formula & symmetry & system & theory & directionally averaged lattice contribution to the thermal conductivity at 600 K (DFT, r2SCAN) [W m-1 K-1] & smallest eigenvalue of the κ_L tensor at 600 K (r2SCAN-BTE) [W m-1 K-1] & lattice thermal conductivity anisotropy ratio κ_max/κ_min at 600 K (BTE, r2SCAN) & mean relative phonon linewidth at 600 K (BTE, r2SCAN) [%] & ratio of coherence conductivity κ_c to total lattice thermal conductivity κ_L at 600 K (BTE with the r2SCAN functional) [%] \\
\hline
ordered Sr₀.₈Ca₀.₂O & R3̄m & temperature: 600 & Boltzmann equation in r2SCAN & 3.5 & 3.29 & 1.09 & 6.77 & 11.91 \\